Rb2NiAs2 (Cmcm)
functional: r2SCAN0
calculated largest energy gap near the Fermi level: 2.501 eV
calculated HOMO-LUMO gap: 2.501 eV